Calculated properties

interstitial H near the interface of HfO2/SiO2 on Si0.75Ge0.25(001) strained to Si, 0.1 Å into the Si0.75Ge0.25 from interface 1, the upper (001) face of Si0.75Ge0.25 against SiO2, bonded to 1 Ge + 1 Si at charge +1, bonded to 1 Si at charge -1 by r²SCAN (remark: one site in one model; shallow levels aren't counted) -> q(E$_F$ = E$_{VBM}$), Si$_{0.75}$Ge$_{0.25}$ 1 e, q (E$_F$ at Si$_{0.75}$Ge$_{0.25}$ CBM) -1 e